compound  space group  theory  formation energy from the elements [eV per atom]
ScY₃Te₈  #5  r2SCAN  -1.3